First-principles data

formula & symmetry & system & theory & lowest zone-center optical phonon frequency (negative if imaginary) [1/cm] \\
\hline
Ga$_{4}$Ta$_{4}$Sc$_{3}$Hf & I4mm, tetragonal & uniaxial strain ε = -4.5% along [100] & DFT (PBEsol) & 28.40 \\